Calculated properties

At the r2SCAN+rVV10 level, H2 adsorbed on amorphous Al2O3 with 7.2 OH/nm², functionalized by O-H* + WF6 → O-WF5* + HF (simulation cell cross-section 1.11 nm²) (remark: one patch of a glass that a learned potential made; the precursor's own reaction is doubtful; the slab has a lower form) shows a closest H···Al contact, H of the molecule to Al of the surface of 2.94 Å and an adsorbate net charge from Bader analysis of 0.00 e.